First-principles data

PBE0 gives the (V_{O}–V_{O}) defect complex in wurtzite ZnO (remark: v_O–v_O(+4) may not be converged) a binding energy (positive if they attract) (v_O(+2) + v_O(+2) → v_O–v_O(+4)) of -1.51 eV.

r²SCAN with HSE06 band edges predicts that Zr on La's site in La3MgAlS7 (P63) (in the growth that favours it most) has a formation energy with Fermi level at valence band top (charge +1) of -0.77 eV, a formation energy with Fermi level at valence band top (charge 0) of 1.49 eV and a formation energy with Fermi level at valence band top (charge -1) of 4.49 eV.

r²SCAN+U predicts that a (011̄2)-oriented surface of Mn₃CrO₆ (R3̄) (terminated by O over O and Mn, from the bulk band edges) has an ionization potential of 5.47 eV.

hybrid DFT (HSE06) gives the (10-14) surface of K3(CO3)F (R-3c) (ending in K over O, from the bulk band edges) an electron affinity of -1.50 eV.

r²SCAN with HSE06 band edges predicts that V_{O} in RbZn₂(HPO₄)(PO₄) (P1̄) (Wyckoff position 2i (0.15, 0.61, 0.88), at the chemical potential limit that most favours the defect) (remark: further charges may be stable; From another starting structure this defect rearranged the whole cell, so a lower form exists, its energies are upper limits, and its levels may be wrong) has a formation energy with Fermi level in mid gap of 2.37 eV.

hybrid DFT (HSE06) gives Ga_{Ag} in α-AgGaO₂ (R3̄m) (remark: further charges may be stable) an emission width at 300 K (hole capture at charge 0) of 0.44 eV.

r²SCAN+rVV10 with HSE06 band edges predicts that Li_{Zn} in SrZn₂Sb₂ (P3̄m1) (Δμ at the growth limit of lowest defect ΔH_f) has a formation energy with Fermi level at valence band top (charge 0) of -0.09 eV and a formation energy with Fermi level at valence band top (charge -1) of -0.07 eV.

r²SCAN with HSE06 band edges predicts that V_{F} in Rb₂ThF₆ (P6̄2m) (3g site at (0.67, 0, 0.5)) (remark: further charges may be stable) has a zero phonon line (hole capture at charge 0) of 7.14 eV, a relaxation energy (hole capture at charge 0) of 1.35 eV, a mean phonon energy (hole capture at charge 0) of 35 meV, a lower bound on the Huang Rhys factor (hole capture at charge 0) of 38.1, a classical barrier to nonradiative capture (hole capture at charge 0) of 6.17 eV and an emission peak if radiative (hole capture at charge 0) of 5.78 eV.

DFT (r2SCAN) predicts that the (100) surface of CaZrSiO5 (C2/c) (ending in O over O and CaZrSiO) has a filled surface states above valence top of 0.62 eV and a tensile surface stress averaged over directions of 2.1 N/m.

hybrid DFT (HSE06) predicts that Si_{Mg} in ordered Mg₀.₅Hg₀.₅SiP₂ (I4̄) has a transition level above valence band (+2/+1) of 1.40 eV, a transition level below conduction band (+2/+1) of 0.80 eV, a transition level above valence band (+1/0) of 1.67 eV and a transition level below conduction band (+1/0) of 0.52 eV.

r²SCAN+rVV10 with HSE06 band edges gives Kᵢ in K₃AlAs₂ (P1̄) (Δμ at the growth limit of lowest defect ΔH_f) a formation energy with Fermi level at valence band top (charge +1) of -0.22 eV, a formation energy with Fermi level at valence band top (charge 0) of 0.86 eV and a formation energy with Fermi level at valence band top (charge -1) of 2.35 eV.

DFT (r2SCAN) gives the (Hᵢ–Sn_{Ge}) defect complex in diamond-cubic Ge (Fd3̄m) a binding energy (positive if they attract) (Sn_Ge(0) + H_i(+1) → Sn_Ge–H_i(+1)) of -0.04 eV and a binding energy (positive if they attract) (Sn_Ge(0) + H_i(-1) → Sn_Ge–H_i(-1)) of 0.05 eV.